Within r2SCAN meta-GGA, RuAl (CsCl prototype), Σ5 (310)[001] symmetric tilt GB, Ag on Al site (substitutional at an Al site 2.0 Å from the GB plane, one solute per 0.84 nm²) (remark: not checked against measurements) is found to have a solute binding energy relative to a substitutional site in bulk RuAl, negative if bound of -0.95 eV.

the reaction Co(iPr-amd)2* → Co(iPr-amd)* + iPr-amd* on Co(0001) (iPr-amd: N,N'-diisopropylacetamidinate) was studied in RPBE//rev-vdW-DF2 (remark: this method puts whole depositions too far uphill; may be bound too weakly, as this method favours another spin), where its reaction energy relative to isolated adsorbed species, without coadsorbate interactions equals -0.76 eV.

Within ωB97M-V//r2SCAN+rVV10, the reaction ZrH* + 3 F* → Zr vacancy + ZrHF3(g) at a top Zr atom (originally bonded to already come out onto the surface, 6.4 Å from its site, and has 6 F) on m-ZrO2(-111) fluorinated to 18.0 F per nm² (restructured surface, 1.33 nm² supercell) (remark: not checked against measurements; includes a rearrangement of the surface; the surface has many rebuilt forms, and lower ones may exist; the surface is metastable, as it has a lower form) is found to have a desorption energy of the volatile etch product of 2.61 eV.

Within ωB97X-D3(BJ), gaseous B(CF3)⁺ (doublet, cation of: (trifluoromethyl)boron) is found to have a ZPE of 0.397 eV, a minimum harmonic frequency ω_min of 228 cm-1 and a maximum harmonic vibrational wavenumber of 1302 cm-1.